We ran GGA-PBEsol on antimony substituting for sulfur (site 4 of 5) in monoclinic Sn3PtS7Se [Cm, #8] (1 in 14) and found that its substitutional energy is 1.43 eV.
When Al substituting for In in InGaSb2 [I-42d] (1 in 8) is calculated with HSE (remark: doubtful: it includes the strain energy of another functional's geometry), the substitutional energy is -0.07 eV.
We ran PET-OMat-S+D3(BJ) (machine-learned potential) on Sr substituting for La in LaAuS2 [C2/m] (1 in 9) and found that its substitutional energy is 1.21 eV.
When iron substituting for germanium in alpha-quartz GeO2 [P3121, #152] (1 in 9) is calculated with mBEEF (remark: doubtful: it includes the strain energy of another functional's geometry), the substitutional energy is 2.46 eV.
When O substituting for N (next to 2 Hf, 2 Ti and 2 Zr) in HfZr2TiN2 [Amm2] (1 in 8) is calculated with r²SCAN, the substitutional energy is -1.54 eV.
When rhodium substituting for molybdenum in WC-type MoC (1 in 18) is calculated with r²SCAN+SOC, the substitutional energy is 1.89 eV.
We ran PBEsol+D3(BJ) on tellurium substituting for sulfur (site 2 of 2) in 4H-SnS2 (1 in 16) (remark: doubtful: it includes the strain energy of another functional's geometry) and found that its substitutional energy is 1.13 eV.
We ran r²SCAN on lithium substituting for aluminum in B3 AlAs (1 in 16) and found that its substitutional energy is 2.29 eV.
When selenium substituting for tellurium in cubic NaAu3TiTe4 [P-43m, #215] (1 in 16) is calculated with PET-OMat-S (machine-learned potential), the substitutional energy is -0.27 eV.
We ran GGA-PBEsol on rhodium substituting for molybdenum (site 1 of 2) in hexagonal MoN [P63/mmc, #194] (1 in 16) and found that its substitutional energy is 2.13 eV.
We ran AM05 on aluminum substituting for mercury (site 3 of 3) in trigonal MgCd4Hg3S8 [P3m1, #156] (1 in 9) (remark: doubtful: it includes the strain energy of another functional's geometry) and found that its substitutional energy is -1.01 eV.
We ran rMS-RPBEl on antimony substituting for selenium (site 3 of 3) in triclinic Nb2W2S5Se3 [P1, #1] (1 in 6) (remark: doubtful: it includes the strain energy of another functional's geometry) and found that its substitutional energy is 2.00 eV.
When copper substituting for nickel (site 1 of 3) in hexagonal CoNi7 [P-6m2, #187] (1 in 21) is calculated with GGA-PBEsol, the substitutional energy is 0.10 eV.
We ran r²SCAN on Si substituting for As (site 6 of 6) in Al7PAs6 [Cm] (1 in 18) and found that its substitutional energy is 2.60 eV.
We ran r²SCAN on tantalum substituting for tungsten in rhombohedral Nb4W2RuCu [R-3m, #166] (1 in 8) and found that its substitutional energy is 0.10 eV.
We ran r²SCAN on Zn substituting for Mn in CuMn2S4 [I41/amd] (1 in 8) and found that its substitutional energy is 1.13 eV.
We ran GGA-PBEsol on sulfur substituting for fluorine in rhombohedral SrPdF6 [R-3, #148] (1 in 24) and found that its substitutional energy is 3.49 eV.
We ran r²SCAN on ruthenium substituting for silicon in tetragonal Ba3SiO5 [I4/mcm, #140] (1 in 4) and found that its substitutional energy is 8.38 eV.
When phosphorus substituting for nitrogen in tetragonal Ca2CoNiN2 [P42/mnm, #136] (1 in 8) is calculated with PET-OMat-S (machine-learned potential), the substitutional energy is 1.75 eV.
We ran r²SCAN on sulfur substituting for antimony (8-fold site) in monoclinic RbSb [P21/c, #14] (1 in 16) and found that its substitutional energy is -0.51 eV.
We ran vdW-DF2 on tin substituting for vanadium in orthorhombic Zn3V2O8 [Cmce, #64] (1 in 4) (remark: doubtful: it includes the strain energy of another functional's geometry) and found that its substitutional energy is 5.95 eV.
When aluminum substituting for zinc in tetragonal Ni4Cu3Zn [I4/mmm, #139] (1 in 4) is calculated with GGA-PBEsol, the substitutional energy is -1.30 eV.
When tungsten substituting for gallium in cubic GaN (1 in 16) is calculated with r²SCAN+rVV10, the substitutional energy is 4.50 eV.
We ran HSE on yttrium substituting for tin in columbite-type SnO2 (1 in 8) and found that its substitutional energy is -2.10 eV.